AgLiNi2Sc4 (space group R-3m) by BLYP => density of states N(E) averaged over approximately E_F ± 0.2 eV 0.753 states/eV per atom
Au2GeS4Zn (space group Pmn21) by HSE06 hybrid DFT => ρ 6.073 g/cc, mean NN distance 2.272 angstrom, lattice constant a 7.543 angstrom, unit-cell edge length b 7.371 angstrom, unit-cell edge length c 6.493 angstrom, average Au-site bond length (4 nearest neighbors) 2.619 angstrom